Simulation summary

r2SCAN+rVV10 with HSE06 band edges gives a Cu<sub>W</sub> center in 2H-tungsten diselenide [No. 194] (optimal growth conditions for doping, Cu at -0.31 eV and W at -1.7 eV on a chemical-potential scale where the pure elements are 0) (remark: an unsure finite-size correction; not checked against measurements) a formation energy with Fermi level at valence band top (charge -4) of 8.39 eV.